Calculated properties

We ran r2SCAN+rVV10 on Nb4O5(100)/Rh(111), fit 2 and found that its work of separation is 4.26 J/m², its shortest distance across is 2.36 Å and its contact potential is -0.960 eV.